First-principles data

At the HSE12+SOC level, Ge3Pb2C3 (Fmm2) shows a volume of 17.1 Å³/atom.
At the DFT-HSE06 level, SrHfNiAs2 (I-4m2) shows a computed band gap of 0.57 eV.